Simulation summary

tetragonal CaRh4P3 (P4/mmm, #123), neutral P_Ca, 32-atom cell; DFT (PBEsol); density of states within about 0.4 eV of the Fermi level 0.382 states/eV per atom
MnFePt2Ni4 (Pmm2), Pb substituting for Pt (next to 4 Mn, 6 Ni and 2 Pt), 1 in 8; r2SCAN meta-GGA; density of states within about 0.4 eV of the Fermi level 0.484 states/eV per atom; spin polarisation near the Fermi level -37.74 %; largest spin moment on one atom 3.924 μB
orthorhombic Zr2CuGe4 (Cmcm, #63), Al_Ge (site 2 of 4), 6.25% Al; r2SCAN meta-GGA; density of states within about 0.4 eV of the Fermi level 0.324 states/eV per atom
orthorhombic RhCo2Ni3Al6 (Amm2, #38), neutral Co_Al (next to 6 Al, 4 Co, 2 Ni and 2 Rh), 24-atom cell; r2SCAN meta-GGA (remark: doubtful: the cells may be in different spin or electronic states, so their differences needn't come from the stated change); density of states within about 0.4 eV of the Fermi level 0.417 states/eV per atom
monoclinic Ga5AlN5As (Cm, #8), O_N (site 3 of 5), 1 in 15; DFT (PBEsol); density of states within about 0.4 eV of the Fermi level 0.082 states/eV per atom
hexagonal Mg3Pd (P63cm, #185); r2SCAN meta-GGA; density of states within about 0.4 eV of the Fermi level 0.408 states/eV per atom
hexagonal Zr3Ti2Pt3 (P63/mcm, #193), neutral V_Pt, 32-atom cell; r2SCAN meta-GGA; density of states within about 0.4 eV of the Fermi level 0.983 states/eV per atom
monoclinic Pd4Ni4Ge5Si3 (Pm, #6), Al_Ni (next to 5 Ge, 3 Ni, 1 Pd and 1 Si), 1 in 8; BEEF-vdW; density of states within about 0.4 eV of the Fermi level 0.328 states/eV per atom
Ti4Ru5Al (P4/mmm); DFT (PBEsol); density of states within about 0.4 eV of the Fermi level 0.314 states/eV per atom; shear modulus (Hill average) 114.0 GPa; Young's modulus (Hill average) 293.4 GPa; elastic constant C11 426.5 GPa; elastic constant C12 132.0 GPa; elastic constant C13 129.2 GPa
trigonal IrGe4 (P3121, #152); DFT-LDA; density of states within about 0.4 eV of the Fermi level 0.241 states/eV per atom
trigonal Pt3Bi4Te2 (P31m, #157), I_Te, 1 in 6; DFT-LDA; density of states within about 0.4 eV of the Fermi level 0.452 states/eV per atom
hexagonal Zr6RhBi2 (P-62m, #189), Ag_Bi, 1 in 6; r²SCAN+rVV10; density of states within about 0.4 eV of the Fermi level 0.863 states/eV per atom
Co6LiZnGa4 (I4/mmm); r2SCAN meta-GGA; density of states within about 0.4 eV of the Fermi level 0.645 states/eV per atom; shear modulus (Hill average) 98.33 GPa; Young's modulus (Hill average) 248.2 GPa; energy of mixing from Co3ZnGa2 and Co3LiGa2 in the P4/mmm structure -3.357 meV/atom; Poisson's ratio (Hill average) 0.262; longitudinal speed of sound in a polycrystal 5.951 km/s
tetragonal YPd6Al (P4/mmm, #123), neutral H_i, 32-atom cell; r²SCAN+D3(BJ); density of states within about 0.4 eV of the Fermi level 0.542 states/eV per atom
monoclinic HfMoPt4Si6 (Pm, #6), neutral V_Si (next to 2 Hf, 4 Pt and 2 Si), 24-atom cell; HSE06 hybrid DFT; density of states within about 0.4 eV of the Fermi level 0.216 states/eV per atom
tetragonal WMo4Si3 (I4/mcm, #140); r²SCAN+SOC; density of states within about 0.4 eV of the Fermi level 0.617 states/eV per atom
tetragonal W4C3 (I4/mmm, #139), Si_C (site 2 of 2), 1 in 15; r²SCAN+SOC; density of states within about 0.4 eV of the Fermi level 0.403 states/eV per atom
Rh3Al (Pmmn); r2SCAN meta-GGA; density of states within about 0.4 eV of the Fermi level 0.898 states/eV per atom
monoclinic Sr3YPt8 (Cm, #8); HSE06 hybrid DFT; density of states within about 0.4 eV of the Fermi level 0.513 states/eV per atom
monoclinic Sn3Ge6Si (Cm, #8), Al_Ge (site 2 of 6), 1 in 18; DFT (PBEsol); density of states within about 0.4 eV of the Fermi level 0.155 states/eV per atom
IrPtGe (F-43m), Pd substituting for Pt, 1 in 8; r2SCAN meta-GGA; density of states within about 0.4 eV of the Fermi level 0.331 states/eV per atom
monoclinic NbW3S4Te4 (Pm, #6), Cl_S (site 2 of 4), 1 in 8; HSE12s; density of states within about 0.4 eV of the Fermi level 0.248 states/eV per atom
kingstonite (Rh3S4) (C2/m), neutral S vacancy (site 1 of 4), 42-atom cell; vdW-DF-C09; density of states within about 0.4 eV of the Fermi level 0.321 states/eV per atom
L12 Ni3Sn; r2SCAN meta-GGA; density of states within about 0.4 eV of the Fermi level 0.766 states/eV per atom